PET-OMat-S (machine-learned potential) run on SnTaS₂Se₂ in #164, sulfur-site bromine, 1-in-8 replacement (remark: doubtful: it includes the strain energy of another functional's geometry) finished: substitution energy E_sub = 0.17 eV
BEEF-vdW run on BaPt3 in R-3m, Sr substituting for Ba, 1 in 8 (remark: doubtful: it includes the strain energy of another functional's geometry) finished: substitution energy E_sub = 0.17 eV
MACE-MPA-0 (machine-learned potential) run on BiCa₄Te₂I in #139, bismuth-site silicon, 1-in-4 replacement finished: substitution energy E_sub = 1.40 eV
LDA run on Ga3Al3P5Sb in Cm, Mg substituting for Al (site 1 of 3), 1 in 9 (remark: doubtful: it includes the strain energy of another functional's geometry) finished: substitution energy E_sub = 0.59 eV
r²SCAN+rVV10 run on majindeite (Mo₃Mg₂O₈), magnesium-site indium (6-fold site), 1-in-4 replacement (remark: doubtful: it includes the strain energy of another functional's geometry) finished: substitution energy E_sub = 3.07 eV
PET-OMat-S (machine-learned potential) run on TlMgKSiTe₄ in #23, magnesium-site gallium, 1-in-4 replacement finished: substitution energy E_sub = 1.22 eV
SevenNet-l3i5 (machine-learned potential) run on BiNi₂ZrSc₄ in #69, bismuth-site silver, 1-in-4 replacement (remark: doubtful: it relaxed to a cell whose proportions differ from the given one's by over 8%) finished: substitution energy E_sub = 1.14 eV
r²SCAN+D3(BJ)-ATM run on In3Ga3B2As8 in Pm, Mg substituting for In (site 1 of 3), 1 in 6 (remark: doubtful) finished: substitution energy E_sub = -0.27 eV